compound & symmetry & system & method & remark & result \\
\hline
monoclinic ordered In$_{0.125}$Ga$_{0.875}$N & Cm & v$_\text{In}$ center & r2SCAN with HSE06 band edges & - & zero-phonon line for hole capture in charge state -1 1.58 eV; reorganisation energy λ for hole capture by a centre of charge -1 0.32 eV; mean energy of the phonons coupled to hole capture by a centre of charge -1 48 meV; lower-bound estimate of the Huang–Rhys parameter S for hole trapping in charge state -1 6.6; classical hole capture barrier from the configuration coordinate diagram (initial charge -1) 1.25 eV; emission peak energy for radiative hole capture in charge state -1 1.26 eV \\
double perovskite Ca$_3$WO$_6$ & - & N$_\text{O}$ center, crystallographic site 4e, x/a = 0.26, y/b = 0.73, z/c = 0.43 & HSE06 & - & transition level ε(+3/+2) measured from the VBM 1.85 eV; transition level ε(+3/+2) measured down from the CBM 2.89 eV \\
hexagonal MoRu$_3$ & P$\bar{6}$m2 & neutral v$_\text{Mo}$ center, Mo-rich chemical potentials & r2SCAN & - & defect formation energy 2.0 eV \\
α-Al$_2$O$_3$ & - & N$_\text{O}$–H$_\text{i}$ complex & PBE0 & - & complex binding energy for N$_\text{O}$ (q = +1) + H$_\text{i}$ (q = +1) → (N$_\text{O}$–H$_\text{i}$) (q = +2) (positive means attraction) -0.06 eV; complex binding energy for N$_\text{O}$ (q = 0) + H$_\text{i}$ (q = +1) → (N$_\text{O}$–H$_\text{i}$) (q = +1) (positive means attraction) 0.39 eV; complex binding energy for N$_\text{O}$ (q = -1) + H$_\text{i}$ (q = +1) → (N$_\text{O}$–H$_\text{i}$) (q = 0) (positive means attraction) 2.35 eV; complex binding energy for N$_\text{O}$ (q = -1) + H$_\text{i}$ (q = -1) → (N$_\text{O}$–H$_\text{i}$) (q = -2) (positive means attraction) -0.42 eV \\
AlMo4S8 & F-43m & neutral Al vacancy, Al-rich & r2SCAN & - & formation energy without structural relaxation 4.87 eV; ΔM$_{tot}$ -3 μ_B \\
orthorhombic Ca$_3$MgO$_4$ & Cmmm & F$_\text{O}$ center, Wyckoff position 4i (0, 0.26, 0), at the chemical potential limit that most favours the defect & r2SCAN with HSE06 band edges & further charges may be stable & defect formation enthalpy with the Fermi energy at midgap -0.86 eV \\
hexagonal La$_2$O$_3$ & P$\bar{3}$m1 & Si$_\text{La}$–Si$_\text{La}$ complex & HSE06 & - & metastable transition level ε(+2/+1) measured from the VBM 4.95 eV; metastable transition level ε(+2/+1) measured down from the CBM 0.36 eV; metastable transition level ε(+1/0) measured from the VBM 3.58 eV; metastable transition level ε(+1/0) measured down from the CBM 1.73 eV \\
Ba2ZnOsO6 & Fm-3m & neutral O vacancy, O-rich & r2SCAN & - & formation energy without structural relaxation 3.93 eV; ΔM$_{tot}$ 2 μ_B \\
orthorhombic CuNbS$_3$ & Pnma & Cl$_\text{S}$ center, 4c site (0.42, 0.25, 0.1), most favorable growth conditions for this defect & r2SCAN with HSE06 band edges & further charges may be stable & defect formation enthalpy with the Fermi energy at midgap 0.26 eV \\
monoclinic HgZn$_2$Te$_3$ & Cc & Te$_\text{Hg}$ center & r2SCAN+rVV10 with HSE06 band edges & - & emission bandwidth at 300 K for electron capture by a center of charge +1 0.32 eV \\
(100) tetragonal ErMn$_4$Al$_8$ surface & I4/mmm & Al termination above Al and 4 Mn & r2SCAN & - & workfunction 4.5 eV \\
(110) tetragonal ZnBeGe$_2$N$_4$ surface & I$\bar{4}$ & N termination above BeGe, from the bulk band edges & r2SCAN & - & CBM depth below vacuum 3.7 eV \\